DFT results

amorphous In-Zn oxide (In:Zn = 5:1), O atom (bonded to 3 In; 2.82 Å from the defect) at two interstitial H from a split H2 (charge 0; as one H on metal and a hydroxyl; the metals nearest to either H are In at 1.8 Å, Zn at 2.3 Å, In at 2.6 Å, In at 2.8 Å and In at 3.2 Å) by r2SCAN (remark: not checked against measurements; a learned potential made the glass; with the core hole its sign may differ) => initial-state O 1s binding energy relative to the average for oxygen in the defect-free film -0.26 eV, initial-state O 1s core-level binding energy shift relative to the same atom in the defect-free structure 0.19 eV
amorphous In-Ga-Zn oxide (In:Ga:Zn = 3:2:1), O atom (bonded to 2 In and 1 Ga; to 2 In, 1 Ga and 1 Zn without the defect; 3.67 Å from the defect) at interstitial H (charge +1; as a hydroxyl; nearest metals In at 2.4 Å, In at 2.6 Å, Ga at 3.0 Å, In at 3.1 Å and In at 3.3 Å) by r2SCAN (remark: not checked against measurements; a learned potential made the glass; without the cell's charged background, about 0.2 eV higher per unit of positive charge; with the core hole its sign may differ) => initial-state O 1s binding energy relative to the average for oxygen in the defect-free film -0.01 eV, initial-state O 1s core-level binding energy shift relative to the same atom in the defect-free structure 0.18 eV
amorphous In-Ga oxide (In:Ga = 1:5), O atom (bonded to 1 In and 2 Ga; 2.40 Å from the defect) at an O vacancy holding one H (charge +1; as H on metal; the missing O was bonded to 3 Ga; nearest metals Ga at 1.9 Å, Ga at 2.1 Å, Ga at 2.4 Å, Ga at 3.4 Å and Ga at 3.6 Å) by r2SCAN (remark: not checked against measurements; a learned potential made the glass; includes a lasting rearrangement of the glass; without the cell's charged background, about 0.2 eV higher per unit of positive charge; with the core hole its sign may differ) => initial-state O 1s binding energy relative to the average for oxygen in the defect-free film 0.27 eV, initial-state O 1s core-level binding energy shift relative to the same atom in the defect-free structure 0.55 eV
amorphous GaZnO_x (Ga/Zn = 5/1), O atom (bonded to 2 Ga and 1 Zn; 3.48 Å from the defect) at interstitial H (charge -1; as a hydroxyl; nearest metals Ga at 2.5 Å, Ga at 2.8 Å, Ga at 2.8 Å, Ga at 2.8 Å and Zn at 3.2 Å) by r2SCAN (remark: not checked against measurements; a learned potential made the glass; metals trap two of the electrons; without the cell's charged background, about 0.2 eV higher per unit of positive charge; with the core hole its sign may differ) => initial-state O 1s binding energy relative to the average for oxygen in the defect-free film 0.45 eV, initial-state O 1s core-level binding energy shift relative to the same atom in the defect-free structure 0.28 eV